{"formula": "Al6 As5 P1(0 1 0) surface", "sg": "Cm", "case": "18.0 Å slab", "xc": "GGA-PBEsol", "IP [eV]": 5.40}
{"formula": "Pd4 Ru1 Ti3", "sg": "P4/mmm", "case": "point defect Au_Pd (next to 8 Pd, 1 Ru and 5 Ti), 1 out of 16", "xc": "HSE", "energy of substitution [eV]": 0.47}
{"formula": "Hf2GeAs3", "sg": "P-4m2", "case": "neutral Hf vacancy, 24-atom cell", "xc": "r²SCAN", "remark": "doubtful: the average over energy may be far from the value at the Fermi level itself, and can even change the other way", "mean density of states in a window of roughly ±0.4 eV centred on E_F [states/eV per atom]": 0.347}
{"formula": "Hf2 Se10 Ti2 V1", "case": "point defect As_Se (next to 1 Hf and 2 Ti) in a sheet, doped with 5% arsenic", "xc": "HSE", "remark": "doubtful", "E_vac − E_F [eV]": 5.81}
{"formula": "Al1 Mo1 Nb1 V1", "sg": "Ama2", "xc": "GGA-PBEsol", "formation energy per atom [eV atom⁻¹]": -0.16}
{"formula": "Hf1 P1 Ti1", "sg": "P31m", "case": "point defect Sc_Hf, 1 out of 9", "xc": "SevenNet-0 (machine-learned potential)", "energy of substitution [eV]": 0.03}
{"formula": "Au4 Hf1 Sc1(0 1 0) surface", "sg": "C2/m", "case": "7.0 Å slab", "xc": "r²SCAN", "mean density of states in a window of roughly ±0.2 eV centred on E_F [states/eV per atom]": 0.583}
{"formula": "Nb1 O6 Pb2 Zr1", "sg": "R3m", "case": "point defect Cu_Pb (site 1 of 2), 1 out of 8", "xc": "HSE", "remark": "doubtful: the cell isn't fully relaxed", "mean density of states in a window of roughly ±0.4 eV centred on E_F [states/eV per atom]": 0.262}
{"formula": "WMoP2Sb2", "sg": "Cm", "xc": "r²SCAN", "formation energy per atom [eV atom⁻¹]": -0.15}
{"formula": "Cu1 Fe1 Pt6", "sg": "P4/mmm", "case": "point defect Ga_Cu, 1 out of 4", "xc": "SOGGA", "remark": "doubtful: it includes the strain energy of another functional's geometry", "energy of substitution [eV]": -1.30}
{"formula": "Al16 Cu1 Rh1 Ru6", "sg": "C2/m", "xc": "MS-PBEl", "remark": "doubtful: it includes the strain energy of another functional's geometry", "formation energy per atom [eV atom⁻¹]": -0.65}
{"formula": "ilmenite-type LiNbO3", "sg": "R-3", "case": "point defect Bi_Nb, 1 out of 8", "xc": "GGA-PBEsol", "energy of substitution [eV]": 7.30}
{"formula": "Al1 Ca2 Ga3", "sg": "Cm", "xc": "GGA-PBEsol", "remark": "without LO-TO splitting", "highest-frequency Γ mode without LO–TO splitting [cm⁻¹]": 291}
{"formula": "Co5 Fe7 Ni2", "sg": "P4/mmm", "case": "point defect Al_Co (site 2 of 3), doped with 20% aluminum", "xc": "HSE", "mean density of states in a window of roughly ±0.4 eV centred on E_F [states/eV per atom]": 0.251, "spin polarisation in the vicinity of the Fermi level [%]": -11.04, "net magnetic moment of the simulation cell (spin only) [μ_B]": 31.23, "maximum spin magnetic moment on a single atom [μ_B]": 3.419}
{"formula": "Ge1 Ru2 Si1(1 1 0) surface", "sg": "Fm-3m", "case": "4.2 Å slab", "xc": "HSEsol", "remark": "doubtful: it includes the strain energy of another functional's geometry", "surface energy per unit area [J/m²]": 2.07}
{"formula": "Co1 Hf2 V3", "sg": "R-3m", "case": "point defect Va_Co⁰, 24-atom supercell, referenced to the pure elements", "xc": "BEEF-vdW", "remark": "doubtful: it includes the strain energy of another functional's geometry", "formation energy E_f [eV]": 3.62}
{"formula": "Cl1 Cu1 O2 Sr2", "sg": "R-3m", "case": "point defect N_O, 1 out of 8", "xc": "N12", "net magnetic moment of the simulation cell (spin only) [μ_B]": 1, "maximum spin magnetic moment on a single atom [μ_B]": 0.471}
{"formula": "Hf6FeIn2", "sg": "P-62m", "case": "Zn substituting for In, 1 in 6", "xc": "r2SCAN-L", "mean density of states in a window of roughly ±0.4 eV centred on E_F [states/eV per atom]": 1.046}
{"formula": "Al1 N4 Sc3", "sg": "Pmmn", "xc": "LDA", "computed largest spacing between adjacent energy levels near the Fermi level [eV]": 0.225, "computed electronic gap between occupied and empty levels [eV]": 0.225}
{"formula": "Ca1 O3 Pd1", "sg": "Cmcm", "case": "point defect Va_Ca⁰, simulation box of 30 atoms", "xc": "r²SCAN", "net magnetic moment of the simulation cell (spin only) [μ_B]": 2, "maximum spin magnetic moment on a single atom [μ_B]": 0.327}
{"formula": "Ag1 Ni1 O2(0 0 1) surface", "sg": "C2/c", "case": "7.4 Å slab", "xc": "HSE12", "remark": "doubtful: this k-mesh is coarse for a metal", "E_vac − E_CBM [eV]": 4.79}
{"formula": "Co2 Ge2 Ni1 Pd1(11-20) surface", "sg": "P3m1", "case": "8.0 Å slab", "xc": "HSE", "mean density of states in a window of roughly ±0.2 eV centred on E_F [states/eV per atom]": 0.286, "spin polarisation in the vicinity of the Fermi level [%]": -4.03, "maximum spin magnetic moment on a single atom [μ_B]": 1.933}
{"formula": "Nb1 Pt14 Ta1", "sg": "P4/mmm", "case": "point defect Va_Pt⁰ (site 5 of 5), simulation box of 32 atoms", "xc": "SCAN", "mean density of states in a window of roughly ±0.4 eV centred on E_F [states/eV per atom]": 0.763}
{"formula": "As1 S1 Th1(1 0 0) surface", "sg": "P4/nmm", "case": "4.0 Å slab", "xc": "HSE", "remark": "doubtful: it includes the strain energy of another functional's geometry", "surface energy per unit area [J/m²]": 0.86}
{"formula": "Ir1 K1 S2(11-20) surface", "sg": "R3m", "case": "16.6 Å slab", "xc": "HISS+SOC", "E_vac − E_CBM [eV]": 2.28}
{"formula": "Co1 Ga1 Sn1", "sg": "F-43m", "case": "point defect Zn_Ga, 1 out of 8", "xc": "r²SCAN", "a-axis length [Å]": 5.876, "mean distance between the dopant and its 4 nearest neighbours [Å]": 2.578, "volumetric strain based on volume per atom [%]": -0.071}
{"formula": "Rb2IrO2F4", "sg": "C2/m", "case": "(110) surface, 15.5 Å film", "xc": "r²SCAN", "average distance from each atom to its closest neighbor [Å]": 2.116, "slab thickness between the outermost nuclei [Å]": 13.70, "minimum nearest-neighbour distance [Å]": 1.777}
{"formula": "Al1 Au2 Ti1", "sg": "Fm-3m", "case": "point defect Cu_Au, 1 out of 16", "xc": "r2SCAN+rVV10+SOC", "mean density of states in a window of roughly ±0.4 eV centred on E_F [states/eV per atom]": 0.516}
{"formula": "FeCr2S4", "sg": "C2/m", "case": "(001) surface, 5.1 Å film", "xc": "GGA-PBEsol", "surface energy per unit area [J/m²]": 1.64}
{"formula": "fergusonite GdTaO4", "sg": "C2/c", "case": "point defect Hf_Gd, 1 out of 4", "xc": "HSE", "remark": "doubtful: it includes the strain energy of another functional's geometry", "energy of substitution [eV]": 2.34}
{"formula": "Se2 Zr3", "sg": "I4/mmm", "case": "point defect C_Se, doped with 6.25% carbon", "xc": "r²SCAN", "a-axis length [Å]": 3.610, "lattice parameter c [Å]": 16.86, "mean distance between the dopant and its 5 nearest neighbours [Å]": 2.326, "volumetric strain based on volume per atom [%]": -1.749}
{"formula": "Nb1 Rh1 Ru1 Sc1(1 1 0) surface", "sg": "F-43m", "case": "11.2 Å slab", "xc": "r2SCAN+D3(BJ)-ATM", "surface energy per unit area [J/m²]": 2.01}